Computed values

MS0 run on Zr4CP3 [Pm-3m] (remark: doubtful: the cell and its end members may not have kept one structure) finished: ΔH_mix relative to ZrC (Fm-3m) and ZrP (Fm-3m) = 173.3 meV per atom